Calculated properties

- WTiC in R3m: PET-MAD-S 1.6 (machine-learned potential) (remark: without LO-TO splitting) ω_max(Γ) 674 cm⁻¹
- TaGa3 in I4/mmm: PET-OMAD-S (machine-learned potential) (remark: without LO-TO splitting) ω_max(Γ) 218 cm⁻¹